Rh(C2H4)2Cp adsorbed on Rh(111) precovered with 3.8 NH per nm², cell cross-section 1.57 nm^2; rev-vdW-DF2; minimum bond length from adsorbed-species carbon to surface rhodium: 2.17 Å; largest Rh-C bond length inside the adsorbate: 2.53 Å; maximum C-C bond length within the adsorbate: 1.49 Å